Calculated properties

At the HISS level, Al on Si's site near the interface of SiO2 on the polar faces of Al0.25Ga0.75N (2.4 Å into the amorphous SiO2 from interface 1, the metal face, (0001), of Al0.25Ga0.75N against SiO2, at a site bonded to 4 O) (remark: one site in one model; involves a charge at which the stack's own anions bond to each other; the same calculation in HSE06 missed its lab check) shows a (+1/0) charge transition level above the VBM of Al$_{0.25}$Ga$_{0.75}$N of 0.65 eV. At the hybrid DFT (HSE06) level, a •N≡Ga2Al dangling bond with an added F, near the interface of Si$_3$N$_4$ on polar-face Al$_{0.25}$Ga$_{0.75}$N (1.1 Å inside Al$_{0.25}$Ga$_{0.75}$N from interface 2, Si$_3$N$_4$/Al$_{0.25}$Ga$_{0.75}$N on the (000$\bar{1}$) N face) (remark: one site in one model; a metastable level; a lower structure may be missing; a nearby site is lower; a lower state of another sort isn't counted; involves a charge at which the stack's own anions bond to each other; the carrier is trapped on other atoms nearby; this method missed its lab check) shows a (+4/+3) charge transition level above the VBM of Al$_{0.25}$Ga$_{0.75}$N of 2.61 eV.